Compound; Case; Functional; Remark; Result
Pca2_1 Hf₀.₅Zr₀.₅O₂ (101) slab in vacuum (4 cation layers); (1×2) slab polarized along c, alternating planes of hafnium and zirconium, 1 O²⁻ per 74 Å² cell taken from the negative face and placed on the positive face; r2SCAN on r2SCAN+rVV10 geometries; "not checked against measurements; the bare film is only metastable; it may have no barrier to the lower form; only metastable"; energy change from the bare film (per pair of charges put on the faces, negative if favorable) -0.647 eV
Pca2_1 ZrO₂ (101) slab in vacuum (8 cation layers); [001] polar axis, 1×2 in-plane cell, 1 OH⁻ per 74 Å² cell bound to the positive side, each balanced by one H⁺ bound to the negative side; one-shot HSE06 on r2SCAN+rVV10 orbitals and geometries; "not checked against measurements; includes the effect of the field from its faces' net charge; the bare film is only metastable"; energy change from the bare film (per pair of charges put on the faces, taking up H2O, negative if favorable) -3.460 eV
Pca2_1 HfO₂ (101) slab in vacuum (6 cation layers); c as the polar axis, uptake of 3 H₂O per surface plus transfer of 1 H⁺ from the positive to the negative surface, cell area 36 Å²; one-shot HSE06 on r2SCAN+rVV10 orbitals and geometries; "not checked against measurements; the bare film is only metastable"; energy change from the bare film (per cell, taking up H2O, negative if favorable) -8.913 eV